A15 Nb$_{3}$Pb was studied in r²SCAN+SOC, where its density of states within about 0.4 eV of the Fermi level equals 1.094 states/eV per atom. A neutral Ni vacancy (site 3 of 3) in Ca4Ni3Bi8 (P-4m2) (30-atom cell) was studied in GGA-PBEsol, where its density of states within about 0.4 eV of the Fermi level equals 0.653 states/eV per atom.